{"formula": "PtSbSr", "sg": "P-6m2, No. 187", "xc": "DFT (PBE)", "enthalpy of formation [eV atom⁻¹]": -0.95}
{"formula": "Cs₄S₃Si₃", "sg": "Fmm2, No. 42", "xc": "DFT (PBEsol)", "enthalpy of formation [eV atom⁻¹]": -0.55}